DFT results

r²SCAN gives Sr2Ir4GaGe3 in P-4m2 a mean Bader charge (Sr) of 1.41 e, a mean Bader charge (Ir) of -1.06 e, a mean Bader charge (Ga) of 0.55 e and a mean Bader charge (Ge) of 0.30 e. r2SCAN+rVV10 predicts that Au2SiTe3 in Imm2 has a states at Fermi level with spin-orbit coupling of 0.19 per eV per atom. r²SCAN predicts that La6Co2Cu in Immm has a states at the Fermi level per eV per atom of its element (La 5d) of 0.78, a states at the Fermi level per eV per atom of its element (La 4f) of 0.078, a states at the Fermi level per eV per atom of its element (Co 3d) of 0.42 and a states at the Fermi level per eV per atom of its element (Cu 3d) of 0.076. r²SCAN gives Ag2Au4Sn in Cmmm, no. 65 a permittivity at 633 nm (ε1) of -17 and a permittivity at 633 nm (ε2) of 12. r2SCAN+rVV10 gives La5Sn2OSe in P4/mmm, no. 123 a net spin moment (with spin-orbit coupling) of 0.86 μB per formula unit. r²SCAN gives MgAu2Al3 in Pmc21 an interband ε2 (3 eV) of 14 and an interband ε2 (5 eV) of 3.8. r2SCAN+rVV10 gives GdHBrF in R-3m a formation energy of -2.44 eV per atom. r²SCAN gives Li4RaN2 in I4_1/amd, no. 141 an electrons per atom (filled shells, N 2p) of 4.8 and a band centre from the valence band top (filled shells, N 2p) of -0.98 eV. HSE06 gives FeSi4As4 in P1, no. 1 a calculated band gap of 1.74 eV. r²SCAN gives Ti6C4Sb in Cmcm, no. 63 a states at the Fermi level of 0.28 per eV per atom. r²SCAN gives AgPd2AuO4 in P2/m, no. 10 an electrons per atom (filled shells, Ag 4d) of 9.8, a band centre from the Fermi level (filled shells, Ag 4d) of -2.98 eV, an electrons per atom (filled shells, Pd 4d) of 8.2, a band centre from the Fermi level (filled shells, Pd 4d) of -3.50 eV, an electrons per atom (filled shells, Au 5d) of 9.4 and a band centre from the Fermi level (filled shells, Au 5d) of -3.51 eV. r²SCAN predicts that ScAg2Zn2 in Cm, no. 8 has a volume of 16.7 Å³ per atom.